{"formula": "strontium titanium trioxide (SrTiO3)", "sg": "P21/m", "xc": "r2SCAN meta-GGA", "Fröhlich-model mass m* of valence-band holes [m_e]": 2.8, "Fröhlich effective mass for electrons [m_e]": 5.4}
{"formula": "Zr2N (zirconium nitride)", "sg": "P42/mnm", "xc": "r2SCAN meta-GGA", "relative increase in electrical resistivity with temperature at room temperature [% per K]": 0.42, "resistivity ρ at T = 77 K [micro-ohm cm]": 2.7, "300 K resistivity of a 8 nm line along the most conductive of the three axes [micro-ohm cm]": 22, "current-weighted electron mean free path at room temperature [nm]": 5.8, "Drude relaxation time at room temperature [fs]": 11, "electronic contribution to the thermal conductivity at room temperature (Wiedemann–Franz law) [W m-1 K-1]": 27}